First-principles data

| compound | functional | result |
|---|---|---|
| surface-bound CH3I on silicon-terminated C54-TiSi2(111) | rev-vdW-DF2 | shortest I-Ti distance (adsorbate I, surface Ti) 3.00 Å; d(C–H) in the adsorbate 1.09 Å; d(C–I) in the adsorbate 2.19 Å |
| cyclo[CH(SiI)CHCHCHCH]* on Si-terminated TiSi(210) (b < c < a setting) | rev-vdW-DF2 | shortest I-Ti distance (adsorbate I, surface Ti) 2.88 Å; shortest Si_ads–Si_surf distance 2.37 Å; shortest Si-Ti distance (adsorbate Si, surface Ti) 2.47 Å; d(I–Si) in the adsorbate 2.71 Å; d(Si–C) in the adsorbate 1.97 Å; maximum C-C bond length within the adsorbate 1.49 Å |
| CH3I(ads) on TiN(100) with N/Ti termination | rev-vdW-DF2 | shortest I-Ti distance (adsorbate I, surface Ti) 3.05 Å; d(C–H) in the adsorbate 1.09 Å; d(C–I) in the adsorbate 2.17 Å |